Within r2SCAN+rVV10 shifted to the HSE06 gap, Pa2BrCl8 (space group C2/m, monoclinic) is found to have a n at 589 nm along the indicatrix axis 25° from the crystallographic c axis of 1.50, an index of refraction at 17° to the a-axis for a wavelength of 589 nm of 1.86 and a refractive index for 589 nm light polarised parallel to the b-axis of 1.97.

Sn-119 Mossbauer data on La2Pt3GaSn4 (space group P-4m2, tetragonal) was studied in r²SCAN, where its site-averaged isomer shift δIS (CaSnO3 or SnO2 reference) equals 1.66 mm/s.

Within r²SCAN, SrPt2B2C (space group I4/mmm, tetragonal) is found to have a bulk modulus B of 179 GPa.

Sc3Ni6Ga2 (space group Im-3m, cubic) was studied in r²SCAN, where its plasma energy ħω_p equals 2.17 eV, its r.m.s. Fermi speed equals 2.12 ×10⁵ m/s and its bulk resistivity × electron mean free path equals 24.3 ×10⁻¹⁶ Ω m².

Pd5CdAl4 (space group P4/mmm, tetragonal) was studied in r²SCAN, where its plasma energy ħω_p equals 7.22 eV, its r.m.s. Fermi speed equals 9.74 ×10⁵ m/s, its bulk resistivity × electron mean free path equals 9.37 ×10⁻¹⁶ Ω m², its ħω_p,min equals 6.79 eV, its Drude plasma energy (maximum over directions) equals 7.43 eV and its figure of merit ρλ along the optimal transport axis equals 8.61 ×10⁻¹⁶ Ω m².

Hf2ZrMn9 (space group R-3m, rhombohedral) was studied in r²SCAN, where its V/N equals 15.6 Å³/atom.

Y2Ni2Cu3 (space group C2/m) was studied in r²SCAN, where its elastic modulus c44 equals 54.8 GPa, its elastic modulus c55 equals 23.9 GPa, its elastic modulus c66 equals 35.8 GPa, its elastic modulus c15 equals -10.3 GPa, its elastic modulus c25 equals -3.3 GPa and its elastic modulus c35 equals -0.1 GPa.

Within r²SCAN, La2Ag2Sn3 (space group Cmcm, orthorhombic) is found to have a theoretical band gap of 0.00 eV.

W3O6(P2O7) (space group P2_1/m, monoclinic) was studied in r2SCAN+U, where its number of 5d electrons per tungsten atom in filled states equals 3.2, its tungsten 5d band centre (filled states only, Fermi level at zero) equals -6.19 eV, its number of 3p electrons per phosphorus atom in filled states equals 1.0, its phosphorus 3p band centre (filled states only, Fermi level at zero) equals -7.89 eV, its number of 2p electrons per oxygen atom in filled states equals 4.8 and its oxygen 2p band centre (filled states only, Fermi level at zero) equals -5.48 eV.

Ca2HfSe4 (space group Pbam, orthorhombic) was studied in r2SCAN+rVV10, where its c-axis electron effective mass equals 0.23 m₀, its electron effective mass along the a axis equals 1.4 m₀ and its me* along b equals 4.3 m₀.

Within r²SCAN, Mg5NiPt6 (space group Immm, orthorhombic) is found to have a Ni 3d PDOS at EF (states/eV/Ni atom) of 1.11 and a Pt 5d PDOS at EF (states/eV/Pt atom) of 0.22.

Within r2SCAN+rVV10, SrAu2GeS4 (space group I222, orthorhombic) is found to have an E_hull of 25 meV/atom, a cohesive energy per atom of 4.04 eV/atom, a theoretical density of 6.00 g/cm^3 and a formation energy with SOC of -0.785 eV/atom.